Computed values

Crystal & Symmetry & Case & Method & Remark & Result & experimental value \\
\hline
Cu3Au-type Ni3Mn & - & -1% biaxial strain in the (111) plane & DFT-PBEsol & - & net magnetic moment 1.1 μB/atom & unstrained Ni0.75Mn0.25 (Pm-3m): saturation moment per atom = 1.02 μB (atomically ordered) \\
orthorhombic ScMn2Si2 & Pbcm & - & DFT-PBE & - & largest spin moment on one atom 2.270 μB & - \\
BaCd3S4 & Pm-3m & - & MACE-MPA-0 (machine-learned potential) & - & bulk modulus 54 GPa & - \\
hexagonal MoN (molybdenum mononitride) & P63/mmc & - & DFT-PBE & - & density of states within about 0.2 eV of the Fermi level 0.380 states/eV per atom & - \\
cubic NaSr2OsS6 & Fm-3m & - & DFT-PBEsol & - & volume 22 Å³/atom & - \\
Al8As7Sb & Pmm2 & - & DFT-PBEsol & doubtful & static dielectric constant 12 & - \\
orthorhombic Ga3P2As & Imm2 & - & GFN1-xTB (tight binding) & - & shear modulus (Hill average) 35.93 GPa; Young's modulus (Hill average) 91.01 GPa & - \\
tetragonal NaLuBiI & P4/mmm & - & DFT-PBE & doubtful; without LO-TO splitting & highest zone-center phonon frequency 166 cm-1 & - \\
hexagonal WZrS4 & P-6m2 & - & r2SCAN+rVV10 & doubtful & density of states within about 0.2 eV of the Fermi level 0.169 states/eV per atom & - \\
trigonal Hf3Nb3Al6C10 & P-3m1 & - & DFT-r2SCAN & - & density of states within about 0.4 eV of the Fermi level 0.189 states/eV per atom & - \\
orthorhombic SrPbO3 (strontium plumbate) & Imma & - & SevenNet-0 (machine-learned potential) & - & elastic Debye temperature 319.4 K & - \\
tetragonal K2VNbS6 & P4/m & at 6 GPa & DFT-PBE & - & computed band gap 0.0 eV & - \\
Tb3NiAlS7 & P63 & - & DFT-PBE & - & formation energy -1.9 eV/atom & - \\
RbCdScN2 & P-4m2 & on the lattice of RbMgScN2 & DFT-r2SCAN & - & hole mass (harmonic mean over directions) 1.474 m_e & - \\
Cu2InGaO4 & P-3m1 & - & AM05 & - & computed band gap 0.5 eV & - \\
fluorite-type lutetium dihydride & - & +1% biaxial strain in the (111) plane, other dimensions held & CHGNet 0.3.0 (machine-learned potential) & - & lowest optical phonon at the zone centre (negative if imaginary) 494.0 cm⁻¹ & - \\